* Al2CTe (space group R3m): DFT (LDA) calculated energy of the lowest unoccupied state relative to the highest occupied state 0.000 eV
* D019 GaTi3, manganese replacing titanium, substitution level 1/18: DFT-HSE06 (remark: doubtful: the moment doesn't fit the electron count, so bands are partly filled on this k-mesh) calculated energy of the lowest unoccupied state relative to the highest occupied state 0.000 eV, total spin moment per cell 2.5 μB, maximum spin magnetic moment on a single atom 4.041 μB
* Al3Ga2InN6 (space group P3m1), neutral aluminum vacancy defect (site 3 of 3), 36-atom supercell: DFT-PBE calculated energy of the lowest unoccupied state relative to the highest occupied state 0.000 eV
* WHfAg2S6 (space group R3), neutral hafnium-on-silver antisite (6-fold site), 30-atom supercell: DFT (LDA) calculated energy of the lowest unoccupied state relative to the highest occupied state 0.000 eV
* AlIn6P3Sb4 (space group Cm), zinc replacing indium (site 4 of 6), substitution level 1/18: DFT (LDA) calculated energy of the lowest unoccupied state relative to the highest occupied state 0.000 eV
* Sn2ZnCdO6 (space group R3), chromium replacing tin (site 1 of 2), substitution level 1/8: DFT-PBEsol calculated energy of the lowest unoccupied state relative to the highest occupied state 0.060 eV
* HfSiC2 (space group P3m1), neutral silicon vacancy defect (site 2 of 3), 36-atom supercell: DFT-PBE calculated energy of the lowest unoccupied state relative to the highest occupied state 0.000 eV
* Al2GaInSb4 (space group Pm), neutral indium vacancy defect, 32-atom supercell: DFT-PBE calculated energy of the lowest unoccupied state relative to the highest occupied state 0.000 eV
* Ge3Si (space group P-4m2), B substituting for Si, 1 in 8: DFT-PBE calculated energy of the lowest unoccupied state relative to the highest occupied state 0.000 eV
* Al3Ga3PSb5 (space group P3m1), neutral aluminum vacancy defect (site 2 of 3), 36-atom supercell: DFT-r2SCAN calculated energy of the lowest unoccupied state relative to the highest occupied state 0.000 eV
* InGaN2 (space group P-4m2), neutral In vacancy, 32-atom cell: DFT (LDA) calculated energy of the lowest unoccupied state relative to the highest occupied state 0.143 eV
* Rb2O6IBr (space group R3m), nitrogen replacing oxygen (next to 1 I), x_N = 16.7%: HSEsol calculated energy of the lowest unoccupied state relative to the highest occupied state 2.053 eV, total spin moment per cell 1 μB, maximum spin magnetic moment on a single atom 0.583 μB